DFT results

compound; system; method; remark; isotropic hyperfine parameter a(⁶⁹Ga) [MHz]; axial hyperfine coupling constant b of ⁶⁹Ga (with A∥ = a + 2b) [MHz]
GaN; Gaᵢ-B_Ga associate, charge 0, spin 1/2, about Cs symmetry, nucleus: Ga with 3 N at 1.93 to 1.95 Å and 1 B at 2.02 Å, 2.74 Å from the atom with the most spin; DFT-HSE06; the isotropic part lacks core polarization; 897; 62.4
monoclinic Ga₂O₃; Ca_Ga defect, charge 0, spin 1/2, on the Ga site with 6 O at a mean 2.00 Å, about C1 symmetry, nucleus: Ga with 4 O at 1.81 to 1.91 Å, 1.91 Å from the atom with the most spin; DFT-HSE06; the isotropic part lacks core polarization; -73.8; 1.92